First-principles data

SrCa2LaTe4 in P2/m, (001) surface, ending in half a plane of SrCa over 2 Te
functional: r²SCAN+rVV10
tensile surface stress τ averaged over in-plane directions: 0.0 N/m

(100)-oriented ScNiB$_{4}$ surface in Pbam, #55, terminated by B over ScNiB$_{2}$
functional: r²SCAN
tensile surface stress τ averaged over in-plane directions: 1.5 N/m

Ca2Pt2Ge in C2/c, (110) surface, ending in Ca over Pt
functional: r²SCAN
tensile surface stress τ averaged over in-plane directions: 1.5 N/m

(110)-oriented B2 HoHg surface, terminated by HoHg over HoHg
functional: r²SCAN
tensile surface stress τ averaged over in-plane directions: 1.4 N/m

(100)-oriented CaGaN surface in P4/nmm, #129, terminated by CaGaN over CaGaN
functional: r²SCAN
tensile surface stress τ averaged over in-plane directions: 0.1 N/m

Tl3NbSe4 in I-43m, (110) surface, ending in half a plane of Tl over Se
functional: r²SCAN+rVV10
tensile surface stress τ averaged over in-plane directions: 0.1 N/m

rock-salt MgSe in Fm-3m, (311) surface, ending in half a plane of Se over Mg
functional: r²SCAN
tensile surface stress τ averaged over in-plane directions: 0.4 N/m

(010)-oriented CsFe$_{2}$Se$_{3}$ surface in Cmcm, #63, terminated by Cs over Se
functional: r²SCAN+rVV10
tensile surface stress τ averaged over in-plane directions: 0.1 N/m

(110)-oriented Co$_{4}$Al$_{3}$Si surface in P4/mmm, #123, terminated by Co$_{4}$Al$_{3}$Si over Co$_{4}$Al$_{3}$Si
functional: r²SCAN
tensile surface stress τ averaged over in-plane directions: 3.5 N/m

K$_{2}$PbO$_{2}$ (potassium plumbite) in P-1, #2, (010)-oriented surface, terminated by Pb over K
functional: r²SCAN
tensile surface stress τ averaged over in-plane directions: 0.2 N/m

Y2BiSb in R-3m, (10-11) surface, ending in half a plane of Bi over Y
functional: r²SCAN+rVV10
tensile surface stress τ averaged over in-plane directions: 0.1 N/m

(150)-oriented Bi$_{2}$OS$_{2}$ surface in Cmc2$_{1}$, #36, terminated by half a layer of O$_{2}$S$_{2}$ over Bi
functional: r²SCAN
tensile surface stress τ averaged over in-plane directions: -0.2 N/m

(110)-oriented rocksalt scandium monoarsenide surface in Fm-3m, #225, terminated by ScAs over ScAs
functional: r²SCAN
tensile surface stress τ averaged over in-plane directions: 1.2 N/m

(110)-oriented orthorhombic silicon(IV) selenide surface in Ibam, #72, terminated by Se over Se and 2 Si
functional: r²SCAN+rVV10
tensile surface stress τ averaged over in-plane directions: -0.1 N/m

(10-11)-oriented hcp gold surface, terminated by Au over Au
functional: r²SCAN
tensile surface stress τ averaged over in-plane directions: 2.1 N/m

(001)-oriented ZrNbCo$_{2}$ surface in P2$_{1}$/m, #11, terminated by Zr over Co
functional: r²SCAN
tensile surface stress τ averaged over in-plane directions: 2.0 N/m